Relaxed structures from a DFT study of these cases:
- an O vacancy with added 2 F near the interface of orthorhombic HfO2(100) on amorphous SiO2
- an O vacancy near the interface of orthorhombic HfO2(100) on amorphous SiO2

They can include metastable forms and reference structures, such as a clean host or a free molecule. Learned potentials proposed many of the starting structures, and made any amorphous part.

A periodic cell (F2Hf50O173Si37, charge +1, net moment 1 μB), relaxed in r2SCAN:
262
Lattice="11.2608 0 0 0.0512 11.2991 0 0 0 25.829" pbc="T T T"
O 9.632 7.983 0.001
O 11.151 10.239 0.03
O 6.701 1.085 0.128
O 2.853 6.024 0.169
O 4.915 7.656 0.212
O 9.265 1.911 0.302
O 0.32 6.761 0.329
O 7.223 8.843 0.269
O 4.842 4.141 0.432
O 2.442 10.928 0.384
Hf 2.408 1.847 0.929
Hf 9.068 4.116 0.947
Hf 1.076 4.951 0.931
Hf 3.536 9.301 1.078
Hf 11.248 8.583 1.172
Hf 6.803 10.696 1.236
Hf 5.878 2.791 1.348
Hf 4.609 5.887 1.272
Hf 10.424 0.617 1.428
Hf 8.193 7.384 1.399
O 8.754 10.7 1.744
O 4.226 1.586 1.772
O 10.861 3.688 1.841
O 6.545 6.183 1.873
O 1.844 8.421 1.897
O 0.951 1.094 2.447
O 7.675 3.319 2.418
O 2.021 3.401 2.427
O 5.326 10.051 2.388
O 9.898 7.901 2.547
O 8.857 5.588 2.577
O 4.151 7.884 2.641
O 6.472 1.015 2.712
O 3.244 5.569 2.674
O 10.999 10.191 2.666
O 0.73 6.098 2.954
O 7.486 8.614 3.004
O 3.022 10.664 3.014
O 9.77 1.616 3.12
O 5.301 3.96 3.055
Hf 4.598 0.511 3.582
Hf 0.271 2.84 3.598
Hf 7.029 5.092 3.634
Hf 2.416 7.292 3.6
Hf 9.241 9.659 3.695
Hf 5.636 8.55 3.945
Hf 7.922 1.81 4.004
Hf 3.424 4.052 4.007
Hf 10.271 6.275 4.004
Hf 1.265 10.836 3.96
O 3.473 1.951 4.446
O 10.301 4.212 4.522
O 5.8 6.488 4.484
O 1.254 8.743 4.51
O 8.063 11.051 4.516
O 0.507 1.284 5.015
O 9.532 8.073 5.045
O 5.047 10.311 4.998
O 7.276 3.556 5.056
O 2.732 5.801 5.122
O 1.67 3.533 5.221
O 8.432 5.803 5.204
O 3.923 8.041 5.241
O 10.67 10.338 5.239
O 6.144 1.299 5.292
O 4.647 4.244 5.733
O 0.161 6.498 5.74
O 6.919 8.783 5.685
O 2.451 11.037 5.71
O 9.121 2.014 5.77
Hf 0.076 8.594 6.242
Hf 6.819 10.854 6.243
Hf 2.302 1.788 6.253
Hf 9.077 4.069 6.271
Hf 4.545 6.317 6.26
Hf 10.338 0.626 6.578
Hf 5.84 2.869 6.638
Hf 8.085 7.392 6.567
Hf 3.639 9.632 6.578
Hf 1.361 5.107 6.651
O 6.388 6.202 7.117
O 8.64 10.781 7.146
O 4.12 1.735 7.159
O 10.895 3.946 7.182
O 1.903 8.518 7.154
O 0.837 1.13 7.584
O 9.858 7.924 7.636
O 5.396 10.19 7.61
O 7.612 3.429 7.709
O 3.144 5.637 7.699
O 8.745 5.658 7.826
O 11.008 10.158 7.784
O 6.51 1.149 7.928
O 1.99 3.374 7.928
O 4.255 7.94 7.853
O 7.494 8.514 8.338
O 3.085 10.775 8.324
O 9.755 1.717 8.445
O 5.239 3.925 8.446
O 0.762 6.227 8.361
Hf 9.183 9.697 8.804
Hf 4.722 0.635 8.905
Hf 0.199 2.862 8.937
Hf 6.905 5.21 8.887
Hf 2.499 7.393 8.87
Hf 1.257 10.773 9.101
Hf 10.166 6.37 9.162
Hf 7.908 1.931 9.289
Hf 3.412 4.008 9.348
Hf 5.667 8.666 9.263
O 5.635 6.561 9.696
O 1.212 8.717 9.695
O 10.269 4.318 9.837
O 3.502 1.931 9.938
O 8.221 11.21 9.909
O 0.671 1.193 10.1
O 9.556 8.137 10.229
O 5.198 10.436 10.185
O 2.711 5.811 10.271
O 10.652 10.346 10.287
O 7.255 3.701 10.384
O 8.364 5.955 10.395
O 6.162 1.443 10.566
O 1.594 3.508 10.626
O 3.824 8.195 10.58
O 0.036 6.559 11.016
O 6.957 8.903 10.95
O 2.364 10.773 10.986
O 4.606 4.288 11.107
O 9.056 2.179 11.161
Hf 11.262 8.665 11.345
Hf 4.42 6.418 11.444
Hf 2.193 1.469 11.509
Hf 8.983 4.264 11.498
Hf 9.965 0.413 11.619
Hf 6.805 10.918 11.551
Hf 1.221 5.221 11.823
Hf 8.184 7.543 11.847
Hf 5.915 3.001 11.978
O 6.33 6.398 12.162
F 1.762 8.231 12.326
O 10.8 3.967 12.492
Hf 3.376 9.603 12.461
O 8.541 10.838 12.486
O 0.238 1.471 12.555
O 4.197 1.784 12.642
O 2.973 5.847 12.872
O 9.869 8.145 12.87
O 11.051 10.231 12.859
O 8.742 5.805 12.979
O 5.091 10.622 12.956
O 6.536 1.274 13.137
F 2.507 0.292 13.19
O 1.899 3.193 13.25
O 7.398 3.841 13.172
O 4.593 7.827 13.156
Si 0.255 2.836 13.38
Si 6.061 7.263 13.578
O 7.259 8.295 13.553
Si 5.109 0.783 13.702
O 0.745 5.797 13.75
O 4.574 3.484 13.772
Si 10.34 9.255 13.986
Si 7.754 5.157 14.125
O 2.821 9.536 14.327
Si 3.07 3.416 14.435
Si 2.197 6.03 14.366
O 6.419 6.023 14.605
O 11.004 2.652 14.846
O 0.323 8.656 14.812
O 9.211 9.623 15.086
O 2.775 4.773 15.211
O 4.904 0.823 15.305
Si 1.856 8.759 15.323
O 2.428 7.246 15.373
O 2.832 2.212 15.472
O 8.631 4.975 15.463
O 0.374 0.258 15.965
Si 11.02 1.733 16.179
Si 4.133 1.832 16.365
O 9.453 7.353 16.383
O 9.461 1.545 16.556
O 4.956 3.231 16.551
Si 9.154 8.943 16.581
Si 9.364 5.768 16.687
O 1.743 9.44 16.794
O 10.766 5.006 16.986
O 7.434 3.083 17.216
Si 0.529 10.446 17.17
O 0.542 2.619 17.282
O 7.719 9.143 17.363
O 10.372 9.663 17.394
Si 6.008 3.623 17.725
Si 8.627 2.174 17.788
O 3.757 1.321 17.854
Si 11.025 3.808 18.068
O 6.08 5.189 18.134
O 8.617 5.578 18.092
O 0.81 0.011 18.496
O 7.981 0.967 18.628
O 9.662 3.102 18.631
Si 7.031 8.913 18.85
O 5.576 2.766 19.022
Si 7.327 5.824 18.998
O 5.417 9.042 19.144
Si 4.293 1.837 19.329
O 0.635 4.324 19.297
O 7.303 7.394 19.279
O 1.238 6.896 19.662
Si 8.376 0.107 19.933
O 7.745 9.952 19.858
Si 0.29 10.943 19.965
O 10.004 11.277 20.038
O 4.781 0.554 20.149
O 0.503 9.363 20.077
O 3.298 2.651 20.336
Si 1.132 5.425 20.337
O 7.463 5.071 20.414
O 3.046 8.726 20.382
Si 1.514 8.225 20.553
Si 4.654 8.772 20.575
O 2.603 5.084 20.877
O 0.96 0.478 21.123
O 5.061 4.383 21.145
O 7.911 0.919 21.222
O 5.159 7.417 21.311
Si 3.558 3.905 21.376
O 0.162 5.5 21.638
Si 4.693 0.168 21.725
Si 6.554 4.627 21.674
O 5.042 9.893 21.687
O 1.06 7.917 22.083
O 3.249 0.445 22.326
O 7.167 3.267 22.264
Si 7.209 1.673 22.424
Si 1.682 0.678 22.535
O 5.735 1.037 22.602
O 6.459 5.768 22.823
Si 0.432 6.598 22.805
Si 5.431 7.022 22.863
O 3.385 3.673 22.981
O 1.392 2.154 23.134
O 4.049 6.703 23.626
O 1.233 10.893 23.644
O 10.332 6.753 23.656
O 6.151 8.219 23.716
O 8.106 1.421 23.755
O 1.584 6.188 23.851
Si 2.526 2.86 24.095
Si 2.787 6.956 24.64
O 3.324 1.748 24.934
Si 7.904 1.929 25.247
Si 10.129 6.431 25.244
O 2.607 8.482 25.15
Si 5.854 8.684 25.215
Si 1.14 11.076 25.228
O 1.882 3.585 25.461
O 10.624 4.776 25.494
O 7.406 3.427 25.613
O 5.184 10.11 25.601
O 0.585 1.246 25.753
O 8.587 5.887 25.803

A periodic cell (F2Hf50O173Si37, charge +2), relaxed in r2SCAN:
262
Lattice="11.2608 0 0 0.0512 11.2991 0 0 0 25.829" pbc="T T T"
O 9.649 7.968 0.001
O 11.154 10.231 0.043
O 6.697 1.084 0.128
O 2.856 6.008 0.126
O 4.91 7.658 0.23
O 9.26 1.912 0.297
O 0.336 6.763 0.329
O 7.227 8.844 0.271
O 4.846 4.168 0.412
O 2.457 10.937 0.351
Hf 2.377 1.846 0.971
Hf 9.059 4.105 0.96
Hf 1.079 4.964 1.004
Hf 11.255 8.583 1.19
Hf 3.571 9.351 1.153
Hf 6.806 10.702 1.241
Hf 5.866 2.794 1.336
Hf 4.614 5.897 1.293
Hf 10.411 0.616 1.433
Hf 8.188 7.38 1.405
O 8.751 10.701 1.741
O 4.211 1.595 1.774
O 10.857 3.684 1.848
O 6.549 6.184 1.868
O 1.863 8.425 1.877
O 7.656 3.318 2.414
O 2.003 3.385 2.436
O 5.322 10.048 2.394
O 0.943 1.084 2.452
O 9.889 7.899 2.546
O 3.169 5.561 2.621
O 8.849 5.584 2.578
O 6.455 1.022 2.704
O 4.151 7.869 2.663
O 10.993 10.187 2.67
O 0.705 6.107 2.945
O 5.275 4.005 3.018
O 7.481 8.609 3.003
O 3.017 10.657 2.984
O 9.759 1.615 3.118
Hf 4.603 0.519 3.603
Hf 0.248 2.835 3.625
Hf 7.026 5.091 3.643
Hf 2.414 7.288 3.623
Hf 9.236 9.655 3.709
Hf 7.911 1.807 4.012
Hf 3.411 4.056 4.003
Hf 10.252 6.278 4.02
Hf 5.643 8.544 3.97
Hf 1.256 10.833 3.974
O 3.465 1.96 4.434
O 10.287 4.213 4.523
O 5.795 6.484 4.481
O 1.247 8.742 4.495
O 8.047 11.049 4.507
O 0.497 1.279 5.02
O 7.26 3.553 5.05
O 9.521 8.071 5.046
O 5.037 10.307 4.998
O 2.729 5.795 5.1
O 1.658 3.532 5.213
O 8.424 5.8 5.21
O 10.671 10.335 5.239
O 6.125 1.295 5.276
O 3.917 8.034 5.252
O 4.638 4.241 5.716
O 0.163 6.502 5.729
O 6.911 8.78 5.692
O 2.457 11.039 5.694
O 9.109 2.009 5.765
Hf 2.294 1.792 6.263
Hf 9.062 4.064 6.289
Hf 4.539 6.309 6.274
Hf 0.063 8.594 6.256
Hf 6.807 10.858 6.255
Hf 10.325 0.624 6.598
Hf 5.826 2.867 6.644
Hf 8.072 7.386 6.587
Hf 3.632 9.631 6.593
Hf 1.346 5.102 6.654
O 4.114 1.726 7.147
O 6.378 6.199 7.12
O 1.894 8.515 7.146
O 8.635 10.765 7.132
O 10.883 3.947 7.18
O 0.836 1.121 7.587
O 9.85 7.916 7.633
O 5.392 10.183 7.612
O 7.601 3.422 7.71
O 3.128 5.637 7.684
O 8.729 5.653 7.832
O 11 10.156 7.789
O 6.503 1.145 7.909
O 1.975 3.37 7.908
O 4.244 7.938 7.866
O 3.078 10.77 8.322
O 9.744 1.707 8.437
O 5.226 3.923 8.428
O 0.752 6.227 8.353
O 7.483 8.509 8.352
Hf 9.171 9.699 8.814
Hf 4.725 0.634 8.917
Hf 6.893 5.193 8.906
Hf 2.486 7.39 8.877
Hf 0.195 2.851 8.95
Hf 1.253 10.779 9.113
Hf 10.159 6.355 9.168
Hf 7.887 1.926 9.306
Hf 3.397 3.998 9.347
Hf 5.655 8.657 9.278
O 5.632 6.557 9.703
O 1.207 8.719 9.695
O 10.262 4.313 9.831
O 3.477 1.927 9.9
O 8.182 11.194 9.879
O 0.655 1.187 10.116
O 9.544 8.13 10.224
O 5.196 10.427 10.188
O 2.7 5.812 10.261
O 10.639 10.343 10.29
O 7.245 3.693 10.396
O 8.362 5.942 10.4
O 6.146 1.444 10.553
O 1.588 3.509 10.6
O 3.82 8.188 10.601
O 11.289 6.56 11.012
O 6.948 8.888 10.981
O 2.373 10.766 10.982
O 9.071 2.167 11.143
O 4.583 4.286 11.078
Hf 11.251 8.662 11.343
Hf 2.238 1.452 11.538
Hf 8.97 4.241 11.508
Hf 4.41 6.395 11.45
Hf 10.013 0.432 11.63
Hf 6.8 10.939 11.558
Hf 1.214 5.213 11.813
Hf 8.189 7.518 11.834
Hf 5.845 3.002 12.059
O 6.327 6.373 12.17
F 1.74 8.245 12.34
O 4.17 1.66 12.546
O 10.813 3.949 12.473
Hf 3.377 9.581 12.463
O 8.555 10.861 12.458
O 0.291 1.47 12.578
O 2.932 5.885 12.864
O 9.855 8.152 12.868
O 11.048 10.232 12.859
O 8.746 5.798 12.981
O 5.109 10.549 12.964
O 6.499 1.246 13.129
F 2.493 0.194 13.215
O 1.949 3.227 13.214
O 7.423 3.818 13.182
O 4.593 7.795 13.172
Si 0.312 2.854 13.378
Si 6.058 7.229 13.585
O 7.247 8.287 13.554
Si 5.055 0.74 13.666
O 4.646 3.602 13.743
O 0.714 5.782 13.752
Si 10.327 9.262 13.986
Si 7.778 5.132 14.137
Si 3.174 3.474 14.382
Si 2.164 6.034 14.372
O 2.86 9.474 14.36
O 6.458 6.022 14.625
O 11.049 2.686 14.84
O 0.314 8.682 14.816
O 9.19 9.625 15.075
O 2.783 4.794 15.195
O 4.872 0.79 15.276
O 2.878 2.26 15.409
O 2.368 7.234 15.407
Si 1.838 8.758 15.353
O 8.663 4.965 15.469
O 0.394 0.276 15.951
Si 11.06 1.761 16.165
Si 4.138 1.832 16.332
O 9.457 7.362 16.381
O 9.5 1.582 16.54
O 5.006 3.198 16.537
Si 9.143 8.95 16.576
Si 9.383 5.775 16.692
O 1.724 9.458 16.813
O 10.792 5.03 16.996
Si 0.509 10.475 17.166
O 0.591 2.64 17.266
O 7.469 3.077 17.257
O 7.708 9.147 17.351
O 10.352 9.691 17.383
Si 6.027 3.595 17.733
O 3.728 1.343 17.827
Si 8.681 2.179 17.796
Si 11.071 3.821 18.059
O 6.085 5.165 18.138
O 8.627 5.582 18.09
O 0.757 0.056 18.49
O 8.071 0.944 18.621
O 9.717 3.107 18.638
Si 7.037 8.918 18.841
O 5.57 2.739 19.026
Si 7.328 5.82 18.986
O 5.428 9.075 19.147
Si 4.258 1.842 19.309
O 0.699 4.331 19.279
O 7.284 7.392 19.257
O 1.273 6.915 19.645
Si 8.403 0.094 19.946
O 7.777 9.938 19.851
O 0.54 9.377 20.043
Si 0.303 10.955 19.973
O 4.694 0.547 20.144
O 10.022 11.264 20.158
O 3.284 2.677 20.329
Si 1.166 5.444 20.314
O 7.472 5.083 20.412
O 3.07 8.746 20.409
Si 1.538 8.241 20.54
Si 4.679 8.804 20.579
O 2.633 5.125 20.885
O 1.028 0.475 21.11
O 7.877 0.921 21.203
O 5.08 4.365 21.175
O 5.192 7.444 21.307
Si 3.564 3.921 21.37
O 0.169 5.512 21.6
Si 4.688 0.19 21.727
Si 6.578 4.634 21.675
O 5.07 9.92 21.699
O 1.056 7.933 22.067
O 7.215 3.288 22.275
O 3.269 0.446 22.408
Si 7.211 1.692 22.41
Si 1.693 0.661 22.545
O 5.719 1.097 22.578
O 6.481 5.782 22.823
Si 0.43 6.603 22.768
Si 5.46 7.037 22.849
O 3.35 3.694 22.977
O 1.388 2.125 23.176
O 4.064 6.715 23.6
O 10.34 6.741 23.644
O 1.218 10.875 23.644
O 8.097 1.411 23.75
O 6.154 8.227 23.729
O 1.586 6.18 23.81
Si 2.509 2.885 24.096
Si 2.793 6.931 24.59
O 3.366 1.822 24.97
Si 7.899 1.928 25.238
Si 10.142 6.42 25.227
O 2.595 8.44 25.167
Si 5.849 8.681 25.227
Si 1.129 11.072 25.225
O 1.858 3.59 25.477
O 10.641 4.778 25.517
O 7.4 3.425 25.614
O 5.174 10.106 25.621
O 0.585 1.244 25.756
O 8.604 5.878 25.801

A periodic cell (F2Hf50O173Si37), relaxed in r2SCAN:
262
Lattice="11.2608 0 0 0.0512 11.2991 0 0 0 25.829" pbc="T T T"
O 9.632 7.981 0.005
O 11.149 10.233 0.035
O 6.695 1.081 0.128
O 2.856 6.023 0.167
O 4.915 7.651 0.222
O 9.261 1.901 0.286
O 0.324 6.763 0.328
O 7.222 8.845 0.274
O 4.845 4.146 0.421
O 2.438 10.928 0.389
Hf 2.4 1.847 0.939
Hf 9.063 4.114 0.948
Hf 1.077 4.953 0.945
Hf 3.534 9.307 1.101
Hf 11.244 8.582 1.184
Hf 6.799 10.698 1.248
Hf 5.87 2.792 1.346
Hf 4.606 5.881 1.285
Hf 10.417 0.617 1.435
Hf 8.189 7.383 1.406
O 8.75 10.702 1.743
O 4.219 1.591 1.774
O 10.855 3.683 1.837
O 6.544 6.184 1.873
O 1.841 8.419 1.897
O 7.667 3.318 2.411
O 2.011 3.401 2.421
O 5.318 10.049 2.395
O 0.946 1.093 2.451
O 8.852 5.586 2.575
O 9.891 7.9 2.553
O 6.462 1.017 2.708
O 3.22 5.568 2.668
O 4.144 7.881 2.652
O 10.992 10.192 2.671
O 5.289 3.977 3.039
O 0.718 6.098 2.951
O 7.479 8.616 3.002
O 3.015 10.664 3.013
O 9.761 1.618 3.116
Hf 4.594 0.513 3.594
Hf 0.262 2.841 3.607
Hf 7.025 5.094 3.64
Hf 2.409 7.293 3.615
Hf 9.237 9.657 3.71
Hf 7.913 1.81 4.009
Hf 3.414 4.056 4.013
Hf 10.263 6.274 4.015
Hf 5.632 8.55 3.96
Hf 1.258 10.836 3.974
O 3.462 1.956 4.439
O 10.289 4.21 4.519
O 5.795 6.487 4.483
O 1.245 8.744 4.509
O 8.052 11.052 4.51
O 0.497 1.286 5.02
O 9.522 8.073 5.047
O 5.038 10.311 5.003
O 7.264 3.555 5.051
O 2.723 5.802 5.12
O 1.659 3.536 5.21
O 8.426 5.801 5.207
O 10.666 10.339 5.245
O 6.131 1.298 5.277
O 3.919 8.04 5.25
O 4.638 4.246 5.723
O 0.155 6.5 5.735
O 6.911 8.783 5.685
O 2.447 11.039 5.71
O 9.109 2.01 5.766
Hf 2.293 1.794 6.263
Hf 9.065 4.066 6.286
Hf 4.537 6.316 6.275
Hf 0.065 8.597 6.258
Hf 6.808 10.86 6.253
Hf 10.326 0.629 6.601
Hf 5.83 2.868 6.643
Hf 8.071 7.389 6.582
Hf 3.631 9.635 6.597
Hf 1.348 5.106 6.658
O 4.116 1.726 7.144
O 6.377 6.2 7.12
O 8.636 10.766 7.131
O 10.882 3.949 7.18
O 1.895 8.513 7.152
O 0.836 1.125 7.591
O 9.85 7.917 7.634
O 5.394 10.186 7.612
O 7.602 3.426 7.71
O 3.132 5.637 7.695
O 8.727 5.656 7.831
O 11.002 10.158 7.795
O 6.507 1.149 7.904
O 1.973 3.372 7.901
O 4.244 7.939 7.866
O 7.484 8.509 8.338
O 3.079 10.769 8.328
O 9.743 1.711 8.437
O 5.227 3.921 8.427
O 0.751 6.23 8.357
Hf 9.166 9.7 8.815
Hf 4.732 0.642 8.922
Hf 6.893 5.195 8.912
Hf 2.492 7.393 8.884
Hf 0.195 2.852 8.954
Hf 1.256 10.782 9.12
Hf 10.154 6.36 9.171
Hf 7.881 1.934 9.313
Hf 3.395 4.002 9.346
Hf 5.663 8.659 9.284
O 5.631 6.558 9.707
O 1.208 8.72 9.699
O 10.257 4.317 9.832
O 3.468 1.931 9.885
O 8.184 11.2 9.872
O 0.653 1.188 10.12
O 9.544 8.135 10.225
O 5.192 10.429 10.183
O 2.696 5.818 10.266
O 10.638 10.345 10.292
O 7.245 3.699 10.398
O 8.359 5.95 10.402
O 6.145 1.444 10.541
O 1.582 3.516 10.588
O 3.821 8.184 10.609
O 11.287 6.565 11.008
O 6.956 8.896 10.952
O 2.367 10.758 10.996
O 9.076 2.169 11.141
O 4.576 4.291 11.065
Hf 11.248 8.665 11.342
Hf 2.258 1.441 11.546
Hf 8.959 4.245 11.51
Hf 4.407 6.395 11.466
Hf 6.799 10.939 11.547
Hf 10.016 0.437 11.629
Hf 1.207 5.217 11.812
Hf 8.173 7.534 11.853
Hf 5.801 3.013 12.106
O 6.327 6.365 12.176
F 1.731 8.241 12.35
O 4.173 1.609 12.498
O 10.811 3.944 12.472
Hf 3.371 9.571 12.497
O 8.557 10.864 12.451
O 0.295 1.468 12.586
O 2.915 5.883 12.866
O 9.863 8.149 12.872
O 11.052 10.235 12.862
O 8.75 5.795 12.983
O 5.12 10.513 12.971
O 6.491 1.235 13.124
F 2.482 0.201 13.231
O 1.962 3.236 13.194
O 7.433 3.81 13.195
O 4.589 7.773 13.192
Si 0.33 2.86 13.37
Si 5.038 0.719 13.632
Si 6.068 7.228 13.595
O 7.255 8.275 13.552
O 4.662 3.668 13.72
O 0.693 5.796 13.741
Si 10.327 9.266 13.981
Si 7.778 5.134 14.136
Si 3.207 3.509 14.353
Si 2.138 6.03 14.375
O 2.848 9.48 14.38
O 6.468 6.018 14.637
O 11.087 2.699 14.845
O 0.3 8.697 14.839
O 9.185 9.63 15.073
O 2.741 4.787 15.198
O 4.877 0.78 15.254
O 2.904 2.28 15.374
O 2.337 7.223 15.421
Si 1.833 8.754 15.358
O 8.675 4.966 15.47
O 0.416 0.283 15.963
Si 11.092 1.773 16.163
Si 4.152 1.835 16.293
O 9.457 7.365 16.396
O 9.528 1.592 16.537
O 5.034 3.193 16.519
Si 9.14 8.955 16.567
Si 9.389 5.775 16.69
O 1.714 9.445 16.83
O 10.799 5.034 17.008
Si 0.508 10.472 17.169
O 0.608 2.649 17.28
O 7.492 3.079 17.252
O 7.701 9.147 17.346
O 10.339 9.704 17.383
Si 6.043 3.59 17.717
O 3.738 1.352 17.796
Si 8.7 2.178 17.789
Si 11.08 3.825 18.069
O 6.097 5.158 18.135
O 8.636 5.577 18.094
O 0.743 0.053 18.5
O 8.083 0.941 18.608
O 9.728 3.102 18.644
Si 7.022 8.912 18.83
O 5.588 2.729 19.007
Si 7.337 5.816 18.986
O 5.411 9.042 19.138
Si 4.27 1.837 19.281
O 0.688 4.335 19.304
O 7.291 7.39 19.252
O 1.284 6.903 19.671
O 7.735 9.948 19.843
Si 8.387 0.091 19.939
O 0.543 9.367 20.042
Si 0.288 10.943 19.979
O 4.706 0.535 20.106
O 9.999 11.218 20.155
O 3.303 2.668 20.309
Si 1.168 5.435 20.348
O 7.478 5.09 20.416
O 3.066 8.746 20.421
Si 1.536 8.236 20.559
Si 4.676 8.789 20.584
O 2.633 5.096 20.905
O 0.98 0.478 21.122
O 5.087 4.364 21.146
O 7.873 0.932 21.192
O 5.178 7.434 21.321
Si 3.579 3.897 21.374
O 0.18 5.515 21.635
Si 4.68 0.186 21.694
Si 6.574 4.638 21.674
O 5.087 9.921 21.677
O 1.045 7.941 22.081
O 3.248 0.424 22.338
O 7.21 3.289 22.267
Si 7.199 1.693 22.406
Si 1.684 0.675 22.544
O 5.702 1.105 22.545
O 6.466 5.776 22.825
Si 0.435 6.612 22.807
Si 5.438 7.03 22.872
O 3.401 3.652 22.977
O 1.398 2.153 23.136
O 4.055 6.705 23.628
O 1.224 10.894 23.65
O 8.075 1.404 23.744
O 10.334 6.754 23.658
O 6.152 8.226 23.727
O 1.593 6.206 23.844
Si 2.533 2.858 24.1
Si 2.795 6.963 24.647
O 3.324 1.743 24.941
Si 7.895 1.922 25.241
Si 10.13 6.43 25.249
O 2.617 8.489 25.153
Si 5.849 8.684 25.23
Si 1.136 11.073 25.236
O 1.884 3.588 25.46
O 10.625 4.778 25.497
O 7.405 3.422 25.603
O 5.179 10.109 25.612
O 0.581 1.245 25.755
O 8.586 5.886 25.802
